Computed values

With G₀W₀@r2SCAN (with r2SCAN's spin-orbit coupling added), we obtain for zinc-blende BeSe (space group F-43m) a calculated direct bandgap E_g,dir (G0W0 with SOC) of 5.99 eV and a calculated direct QP gap minus fundamental QP gap (G_0W_0, SOC included) of 1.87 eV.
With G₀W₀@r2SCAN (with r2SCAN's spin-orbit coupling added), we obtain for InF3 (space group R-3c) a calculated direct bandgap E_g,dir (G0W0 with SOC) of 8.58 eV and a calculated direct QP gap minus fundamental QP gap (G_0W_0, SOC included) of 0.03 eV.
Calculations on B-Nb2O5 (space group C2/c) with G₀W₀@r2SCAN (with r2SCAN's spin-orbit coupling added) yield a calculated direct bandgap E_g,dir (G0W0 with SOC) of 4.33 eV and a calculated direct QP gap minus fundamental QP gap (G_0W_0, SOC included) of 0.13 eV.
With G₀W₀@r2SCAN (with r2SCAN's spin-orbit coupling added), we obtain for ScGa2RhO6 (space group P-1) a calculated direct bandgap E_g,dir (G0W0 with SOC) of 3.15 eV and a calculated direct QP gap minus fundamental QP gap (G_0W_0, SOC included) of 0.00 eV.
Calculations on Li5SbO5 (space group C2/m) with G₀W₀@r2SCAN (with r2SCAN's spin-orbit coupling added) yield a calculated direct bandgap E_g,dir (G0W0 with SOC) of 6.09 eV and a calculated direct QP gap minus fundamental QP gap (G_0W_0, SOC included) of 0.37 eV.
Calculations on GaAlN2 (space group P3m1) with G₀W₀@r2SCAN (with r2SCAN's spin-orbit coupling added) yield a calculated direct bandgap E_g,dir (G0W0 with SOC) of 4.69 eV and a calculated direct QP gap minus fundamental QP gap (G_0W_0, SOC included) of 0.00 eV.
Calculations on MgBe3Te4 (space group Pm) with G₀W₀@r2SCAN (with r2SCAN's spin-orbit coupling added) yield a calculated direct bandgap E_g,dir (G0W0 with SOC) of 3.38 eV and a calculated direct QP gap minus fundamental QP gap (G_0W_0, SOC included) of 0.00 eV.
Calculations on HgP2 (space group P63/mmc) with G₀W₀@r2SCAN (with r2SCAN's spin-orbit coupling added) yield a calculated direct bandgap E_g,dir (G0W0 with SOC) of 0.93 eV and a calculated direct QP gap minus fundamental QP gap (G_0W_0, SOC included) of 0.17 eV.
With G₀W₀@r2SCAN (with r2SCAN's spin-orbit coupling added), we obtain for Sn2OF2 (space group C2/m) a calculated direct bandgap E_g,dir (G0W0 with SOC) of 4.79 eV and a calculated direct QP gap minus fundamental QP gap (G_0W_0, SOC included) of 0.17 eV.
With G₀W₀@r2SCAN (with r2SCAN's spin-orbit coupling added), we obtain for chalcopyrite ZnSiN2 a calculated direct bandgap E_g,dir (G0W0 with SOC) of 5.31 eV and a calculated direct QP gap minus fundamental QP gap (G_0W_0, SOC included) of 0.18 eV.
Calculations on Cs2Bi2V2WO12 (space group C2/c) with G₀W₀@r2SCAN (with r2SCAN's spin-orbit coupling added) yield a calculated direct bandgap E_g,dir (G0W0 with SOC) of 4.80 eV and a calculated direct QP gap minus fundamental QP gap (G_0W_0, SOC included) of 0.00 eV.
Calculations on Rb2BiNbO6 (space group Fm-3m) with G₀W₀@r2SCAN (with r2SCAN's spin-orbit coupling added) yield a calculated direct bandgap E_g,dir (G0W0 with SOC) of 1.95 eV and a calculated direct QP gap minus fundamental QP gap (G_0W_0, SOC included) of 0.04 eV.
Calculations on CdInSbTe (space group R3m) with G₀W₀@r2SCAN (with r2SCAN's spin-orbit coupling added) yield a calculated direct bandgap E_g,dir (G0W0 with SOC) of 0.57 eV and a calculated direct QP gap minus fundamental QP gap (G_0W_0, SOC included) of 0.00 eV.
Calculations on tetragonal inverse spinel Mg2SnO4 with G₀W₀@r2SCAN (with r2SCAN's spin-orbit coupling added) yield a calculated direct bandgap E_g,dir (G0W0 with SOC) of 5.89 eV and a calculated direct QP gap minus fundamental QP gap (G_0W_0, SOC included) of 0.10 eV.
With G₀W₀@r2SCAN (with r2SCAN's spin-orbit coupling added), we obtain for Sr(BrO3)2 (space group P21) a calculated direct bandgap E_g,dir (G0W0 with SOC) of 7.00 eV and a calculated direct QP gap minus fundamental QP gap (G_0W_0, SOC included) of 0.00 eV.
Calculations on Ba3Ti3O6(BO3)2 (space group P-62m) with G₀W₀@r2SCAN (with r2SCAN's spin-orbit coupling added) yield a calculated direct bandgap E_g,dir (G0W0 with SOC) of 4.72 eV and a calculated direct QP gap minus fundamental QP gap (G_0W_0, SOC included) of 0.55 eV.
Calculations on LiAlSe2 (space group P-4m2) with G₀W₀@r2SCAN (with r2SCAN's spin-orbit coupling added) yield a calculated direct bandgap E_g,dir (G0W0 with SOC) of 4.15 eV and a calculated direct QP gap minus fundamental QP gap (G_0W_0, SOC included) of 0.00 eV.
Calculations on Sr2SnO4 (space group Cmce) with G₀W₀@r2SCAN (with r2SCAN's spin-orbit coupling added) yield a calculated direct bandgap E_g,dir (G0W0 with SOC) of 5.36 eV and a calculated direct QP gap minus fundamental QP gap (G_0W_0, SOC included) of 0.11 eV.
Calculations on YNb3O6 (space group P6322) with G₀W₀@r2SCAN (with r2SCAN's spin-orbit coupling added) yield a calculated direct bandgap E_g,dir (G0W0 with SOC) of 2.19 eV and a calculated direct QP gap minus fundamental QP gap (G_0W_0, SOC included) of 0.02 eV.
With G₀W₀@r2SCAN (with r2SCAN's spin-orbit coupling added), we obtain for K8Bi3Ta5O24 (space group R-3m) a calculated direct bandgap E_g,dir (G0W0 with SOC) of 3.25 eV and a calculated direct QP gap minus fundamental QP gap (G_0W_0, SOC included) of 0.05 eV.
With G₀W₀@r2SCAN (with r2SCAN's spin-orbit coupling added), we obtain for MgZnO2 (space group P4/nmm) a calculated direct bandgap E_g,dir (G0W0 with SOC) of 5.60 eV and a calculated direct QP gap minus fundamental QP gap (G_0W_0, SOC included) of 1.14 eV.
Calculations on NaLiCa4Sb2O2 (space group P4/mmm) with G₀W₀@r2SCAN (with r2SCAN's spin-orbit coupling added) yield a calculated direct bandgap E_g,dir (G0W0 with SOC) of 1.75 eV and a calculated direct QP gap minus fundamental QP gap (G_0W_0, SOC included) of 0.00 eV.
Calculations on rhombohedral Al4C3 with G₀W₀@r2SCAN yield a calculated direct bandgap E_g,dir (G0W0 with SOC) of 3.11 eV and a calculated direct QP gap minus fundamental QP gap (G_0W_0, SOC included) of 0.71 eV.
Calculations on Mg3Be2N3F (space group P21/m) with G₀W₀@r2SCAN yield a calculated direct bandgap E_g,dir (G0W0 with SOC) of 4.19 eV and a calculated direct QP gap minus fundamental QP gap (G_0W_0, SOC included) of 0.00 eV.
With G₀W₀@r2SCAN (with r2SCAN's spin-orbit coupling added), we obtain for SrBe2Si2O7 (space group Pmn21) a calculated direct bandgap E_g,dir (G0W0 with SOC) of 9.29 eV and a calculated direct QP gap minus fundamental QP gap (G_0W_0, SOC included) of 0.40 eV.
With G₀W₀@r2SCAN (with r2SCAN's spin-orbit coupling added), we obtain for Ra2HfTiO6 (space group Fm-3m) a calculated direct bandgap E_g,dir (G0W0 with SOC) of 4.13 eV and a calculated direct QP gap minus fundamental QP gap (G_0W_0, SOC included) of 0.00 eV.
Calculations on B2SbP (space group I-42d) with G₀W₀@r2SCAN (with r2SCAN's spin-orbit coupling added) yield a calculated direct bandgap E_g,dir (G0W0 with SOC) of 1.65 eV and a calculated direct QP gap minus fundamental QP gap (G_0W_0, SOC included) of 0.05 eV.
Calculations on MgZn2O3 (space group P63mc) with G₀W₀@r2SCAN (with r2SCAN's spin-orbit coupling added) yield a calculated direct bandgap E_g,dir (G0W0 with SOC) of 3.71 eV and a calculated direct QP gap minus fundamental QP gap (G_0W_0, SOC included) of 0.00 eV.
With G₀W₀@r2SCAN (with r2SCAN's spin-orbit coupling added), we obtain for ZnBeTe2 (space group I-42d) a calculated direct bandgap E_g,dir (G0W0 with SOC) of 2.96 eV and a calculated direct QP gap minus fundamental QP gap (G_0W_0, SOC included) of 0.04 eV.
With G₀W₀@r2SCAN (with r2SCAN's spin-orbit coupling added), we obtain for InAs (space group Pbam) a calculated direct bandgap E_g,dir (G0W0 with SOC) of 0.29 eV and a calculated direct QP gap minus fundamental QP gap (G_0W_0, SOC included) of 0.00 eV.
With G₀W₀@r2SCAN (with r2SCAN's spin-orbit coupling added), we obtain for ZnBe3Te4 (space group P-43m) a calculated direct bandgap E_g,dir (G0W0 with SOC) of 2.88 eV and a calculated direct QP gap minus fundamental QP gap (G_0W_0, SOC included) of 0.00 eV.
Calculations on 4H-SiC with G₀W₀@r2SCAN yield a calculated direct bandgap E_g,dir (G0W0 with SOC) of 4.71 eV and a calculated direct QP gap minus fundamental QP gap (G_0W_0, SOC included) of 1.24 eV.